Simulation summary

1. Co12Zn2P7 in P-6: r2SCAN distance between the nearest cobalt and phosphorus atoms 2.11 angstrom, distance between the nearest cobalt and zinc atoms 2.72 angstrom
2. Cu<sub>11</sub>Al<sub>9</sub> in P2/m: r2SCAN smallest copper–copper separation d<sub>min</sub> 2.38 angstrom, distance between the nearest copper and aluminum atoms 2.40 angstrom
3. Cs<sub>3</sub>Ag<sub>2</sub>PdBr<sub>9</sub> in P-3m1: r²SCAN+rVV10 distance between the nearest palladium and bromine atoms 2.56 angstrom, distance between the nearest silver and bromine atoms 2.69 angstrom, distance between the nearest cesium and bromine atoms 3.72 angstrom
4. BaNb2F12 in P1: r2SCAN distance between the nearest niobium and fluorine atoms 1.85 angstrom, distance between the nearest barium and fluorine atoms 2.67 angstrom
5. YPt<sub>2</sub>CuAl in I-4m2: r2SCAN distance between the nearest platinum and aluminum atoms 2.55 angstrom, distance between the nearest platinum and copper atoms 2.55 angstrom, distance between the nearest yttrium and platinum atoms 3.01 angstrom
6. TaNb<sub>2</sub>Sn in P4<sub>2</sub>/mmc: r2SCAN smallest niobium–niobium separation d<sub>min</sub> 2.54 angstrom, smallest tantalum–tantalum separation d<sub>min</sub> 2.69 angstrom, distance between the nearest tantalum and tin atoms 2.95 angstrom
7. InBi in P63mc: r²SCAN+rVV10 distance between the nearest indium and bismuth atoms 2.90 angstrom
8. L21 InAg2Ho: r2SCAN distance between the nearest silver and indium atoms 2.99 angstrom, distance between the nearest holmium and silver atoms 2.99 angstrom
9. Fe<sub>3</sub>Pt<sub>4</sub>Ga in Pmmm: r2SCAN distance between the nearest iron and platinum atoms 2.63 angstrom, distance between the nearest platinum and gallium atoms 2.69 angstrom
10. ScMg<sub>4</sub> in I4/m: r2SCAN smallest magnesium–magnesium separation d<sub>min</sub> 3.05 angstrom, distance between the nearest scandium and magnesium atoms 3.19 angstrom
11. KMg<sub>4</sub>(PO<sub>4</sub>)<sub>3</sub> in Pnnm: r2SCAN distance between the nearest phosphorus and oxygen atoms 1.51 angstrom, distance between the nearest magnesium and oxygen atoms 1.94 angstrom, distance between the nearest potassium and oxygen atoms 2.75 angstrom
12. PbSn5Br12 in C2/m: r²SCAN+rVV10 distance between the nearest tin and bromine atoms 2.99 angstrom, distance between the nearest lead and bromine atoms 3.04 angstrom
13. ordered KBa<sub>0.5</sub>Ca<sub>0.5</sub>Sb in Pmc2<sub>1</sub>: r²SCAN+rVV10 distance between the nearest calcium and antimony atoms 3.11 angstrom, distance between the nearest barium and antimony atoms 3.47 angstrom, distance between the nearest potassium and antimony atoms 3.47 angstrom
14. K<sub>5</sub>AtO<sub>6</sub> in C2/m: r2SCAN distance between the nearest astatine and oxygen atoms 2.02 angstrom, distance between the nearest potassium and oxygen atoms 2.64 angstrom
15. RbCu<sub>4</sub>Br<sub>7</sub> in Pmn2<sub>1</sub>: r²SCAN+rVV10 distance between the nearest copper and bromine atoms 2.36 angstrom, distance between the nearest rubidium and bromine atoms 3.62 angstrom
16. NaCaAcBr<sub>6</sub> in P-31c: r²SCAN+rVV10 distance between the nearest calcium and bromine atoms 2.88 angstrom, distance between the nearest sodium and bromine atoms 3.00 angstrom, distance between the nearest actinium and bromine atoms 3.04 angstrom
17. Ni<sub>2</sub>Te<sub>3</sub>O<sub>7</sub>(SeO<sub>3</sub>) in Pnma: r²SCAN+U distance between the nearest selenium and oxygen atoms 1.72 angstrom, distance between the nearest tellurium and oxygen atoms 1.88 angstrom, distance between the nearest nickel and oxygen atoms 2.02 angstrom
18. Ni<sub>14</sub>IrGe in Amm2: r2SCAN smallest nickel–nickel separation d<sub>min</sub> 2.45 angstrom, distance between the nearest iridium and germanium atoms 2.48 angstrom
19. ScMg<sub>2</sub>Zr in P4/mmm: r2SCAN distance between the nearest magnesium and zirconium atoms 3.08 angstrom, distance between the nearest scandium and magnesium atoms 3.09 angstrom
20. Zr<sub>5</sub>NiSb<sub>9</sub> in P4/n: r2SCAN distance between the nearest nickel and antimony atoms 2.53 angstrom, distance between the nearest zirconium and antimony atoms 2.95 angstrom
21. CaPd<sub>6</sub>Sb in P4/mmm: r2SCAN smallest palladium–palladium separation d<sub>min</sub> 2.79 angstrom, distance between the nearest palladium and antimony atoms 2.79 angstrom, distance between the nearest calcium and palladium atoms 2.89 angstrom
22. MgTi4Te8 in R-3m: r²SCAN+rVV10 distance between the nearest titanium and tellurium atoms 2.77 angstrom, distance between the nearest magnesium and tellurium atoms 2.88 angstrom
23. YMnAl2 in Cmcm: r2SCAN smallest aluminum–aluminum separation d<sub>min</sub> 2.62 angstrom, distance between the nearest manganese and aluminum atoms 2.65 angstrom, distance between the nearest yttrium and manganese atoms 2.97 angstrom
24. Sc<sub>2</sub>Mg<sub>3</sub>Zn<sub>2</sub> in Cmmm: r2SCAN smallest zinc–zinc separation d<sub>min</sub> 2.56 angstrom, distance between the nearest magnesium and zinc atoms 2.77 angstrom, distance between the nearest scandium and zinc atoms 2.86 angstrom, smallest magnesium–magnesium separation d<sub>min</sub> 3.16 angstrom